Calculated properties

Task: estimate the r2SCAN molecular dynamics result for the recoil ejection of H from the surface of Si(111), with one CH3 on each top Si atom (kick along the outward normal to the H atom, which has 1 H-C bond to the surface and is outermost, 1.15 nm² cell at 0 K, one trajectory after a recoil of 5.272 eV).
Answer: rise in potential energy 1.75 fs into the simulation 0.97 eV, rise in potential energy 3.84 fs into the simulation 2.71 eV, rise in potential energy 6.77 fs into the simulation 4.00 eV, rise in potential energy 13.08 fs into the simulation 4.73 eV and rise in potential energy 27.53 fs into the simulation 4.53 eV

Q: What does rev-vdW-DF2 give for CH₃CH₂CH₂CH₃(ads) → CH₃CH₂CH₂CH₂(ads) + H(ads) on hexagonal MoSi₂(101̄1) (Si termination) (remark: not checked against measurements)?
A: The reaction energy for separately adsorbed reactants and products is -0.29 eV.